{"compound": "a-InZnO (In:Zn = 1:5)", "system": "Zn atom (bonded to 4 O; 3.83 Å from the defect) at an O vacancy (charge 0; the missing O was bonded to 4 Zn; nearest metals Zn at 1.6 Å, Zn at 1.8 Å, Zn at 1.8 Å, Zn at 2.2 Å and Zn at 2.7 Å)", "method": "r2SCAN", "remark": "not checked against measurements; a learned potential made the glass; it may ionize in a larger cell; with the core hole its sign may differ", "initial-state Zn 1s core-level shift (CLS) from the mean Zn binding energy in the defect-free film [eV]": 0.06, "change in the atom's initial-state Zn 1s binding energy on introducing the defect [eV]": 0.10}
{"compound": "amorphous form of InGaZnO4", "system": "Zn atom (bonded to 4 O; 3.50 Å from the defect) at interstitial H (charge -1; as H on metal; nearest metals Ga at 1.7 Å, Zn at 1.7 Å, Zn at 2.7 Å, Ga at 3.3 Å and Ga at 3.3 Å)", "method": "r2SCAN", "remark": "not checked against measurements; a learned potential made the glass; usually not the lowest form at this charge; includes a lasting rearrangement of the glass; without the cell's charged background, about 0.2 eV higher per unit of positive charge; with the core hole its sign may differ", "initial-state Zn 1s core-level shift (CLS) from the mean Zn binding energy in the defect-free film [eV]": 0.18, "change in the atom's initial-state Zn 1s binding energy on introducing the defect [eV]": -0.33}
{"compound": "a-InZnO (In:Zn = 1:2)", "system": "Zn atom (bonded to 5 O; to 4 O without the defect; 2.70 Å from the defect) at an O vacancy (charge +2; the missing O was bonded to 2 In and 2 Zn; nearest metals Zn at 2.2 Å, Zn at 2.7 Å, In at 2.8 Å, In at 3.0 Å and Zn at 3.1 Å)", "method": "r2SCAN", "remark": "not checked against measurements; a learned potential made the glass; without the cell's charged background, about 0.2 eV higher per unit of positive charge; with the core hole its sign may differ", "initial-state Zn 1s core-level shift (CLS) from the mean Zn binding energy in the defect-free film [eV]": -0.10, "change in the atom's initial-state Zn 1s binding energy on introducing the defect [eV]": 0.13}
{"compound": "a-GaZnO (Ga:Zn = 1:2)", "system": "Zn atom (bonded to 4 O; to 5 O without the defect; 2.66 Å from the defect) at an O vacancy (charge +2; the missing O was bonded to 1 Ga and 3 Zn; nearest metals Zn at 2.1 Å, Ga at 2.3 Å, Zn at 2.5 Å, Zn at 2.7 Å and Zn at 2.9 Å)", "method": "r2SCAN", "remark": "not checked against measurements; a learned potential made the glass; includes a lasting rearrangement of the glass; without the cell's charged background, about 0.2 eV higher per unit of positive charge; with the core hole its sign may differ", "initial-state Zn 1s core-level shift (CLS) from the mean Zn binding energy in the defect-free film [eV]": 0.44, "change in the atom's initial-state Zn 1s binding energy on introducing the defect [eV]": 0.56}
{"compound": "a-GaZnO (Ga:Zn = 1:1)", "system": "Zn atom (bonded to 4 O and 1 H; to 4 O without the defect; 1.79 Å from the defect) at an O vacancy holding one H (charge +1; as H on metal; the missing O was bonded to 1 Ga and 3 Zn; nearest metals Zn at 2.0 Å, Zn at 2.0 Å, Ga at 2.1 Å, Zn at 2.1 Å and Ga at 3.2 Å)", "method": "r2SCAN", "remark": "not checked against measurements; a learned potential made the glass; without the cell's charged background, about 0.2 eV higher per unit of positive charge; with the core hole its sign may differ", "initial-state Zn 1s core-level shift (CLS) from the mean Zn binding energy in the defect-free film [eV]": 0.19, "change in the atom's initial-state Zn 1s binding energy on introducing the defect [eV]": 0.28}
{"compound": "amorphous In-Ga-Zn-O (In:Ga:Zn = 5:1:6)", "system": "Zn atom (neighbours O at 1.99, 1.99, 2.12 and 2.41 Å; H at 1.69 Å; nearest metal In at 2.97 Å; 1.69 Å from the defect) at interstitial H (charge -1; as H on metal; nearest metals Zn at 1.7 Å, Zn at 1.9 Å, In at 2.3 Å, Zn at 2.5 Å and Zn at 3.1 Å)", "method": "r2SCAN", "remark": "not checked against measurements; a learned potential made the glass; usually not the lowest form at this charge; includes a lasting rearrangement of the glass; without the cell's charged background, about 0.2 eV higher per unit of positive charge; with the core hole its sign may differ", "initial-state Zn 1s core-level shift (CLS) from the mean Zn binding energy in the defect-free film [eV]": 0.44, "change in the atom's initial-state Zn 1s binding energy on introducing the defect [eV]": 0.47}
{"compound": "amorphous In-Ga-Zn-O (In:Ga:Zn = 1:3:6)", "system": "Zn atom (bonded to 4 O and 1 H; to 4 O without the defect; 1.75 Å from the defect) at an O vacancy with one H 4.2 Å away (charge -1; as H on metal; the missing O was bonded to 1 Ga and 3 Zn; the metals nearest to the vacant site are Zn at 1.4 Å, Zn at 1.4 Å, Zn at 1.6 Å, Zn at 3.4 Å and Zn at 3.4 Å)", "method": "r2SCAN", "remark": "not checked against measurements; a learned potential made the glass; metals trap two of the electrons, and in HSE06 such forms are almost never as stable as charge +1; without the cell's charged background, about 0.2 eV higher per unit of positive charge; with the core hole its sign may differ", "initial-state Zn 1s core-level shift (CLS) from the mean Zn binding energy in the defect-free film [eV]": -0.41, "change in the atom's initial-state Zn 1s binding energy on introducing the defect [eV]": -0.19}
{"compound": "a-GaZnO (Ga:Zn = 1:5)", "system": "Zn atom (bonded to 4 O; 2.41 Å from the defect) at interstitial H (charge +1; as a hydroxyl; nearest metals Zn at 2.3 Å, Zn at 2.3 Å, Zn at 2.4 Å, Zn at 2.6 Å and Zn at 2.9 Å)", "method": "r2SCAN", "remark": "not checked against measurements; a learned potential made the glass; without the cell's charged background, about 0.2 eV higher per unit of positive charge; with the core hole its sign may differ", "initial-state Zn 1s core-level shift (CLS) from the mean Zn binding energy in the defect-free film [eV]": -0.05, "change in the atom's initial-state Zn 1s binding energy on introducing the defect [eV]": 0.27}
{"compound": "amorphous In-Ga-Zn-O (In:Ga:Zn = 1:1:2)", "system": "Zn atom (bonded to 4 O; 3.57 Å from the defect) at an O vacancy holding one H (charge -1; as H on metal; the missing O was bonded to 1 In, 1 Ga and 2 Zn; nearest metals In at 2.0 Å, Zn at 2.0 Å, Zn at 2.1 Å, Ga at 2.2 Å and Zn at 3.4 Å)", "method": "r2SCAN", "remark": "not checked against measurements; a learned potential made the glass; metals trap two of the electrons, and in HSE06 such forms are almost never as stable as charge +1; without the cell's charged background, about 0.2 eV higher per unit of positive charge; with the core hole its sign may differ", "initial-state Zn 1s core-level shift (CLS) from the mean Zn binding energy in the defect-free film [eV]": -0.14, "change in the atom's initial-state Zn 1s binding energy on introducing the defect [eV]": 0.07}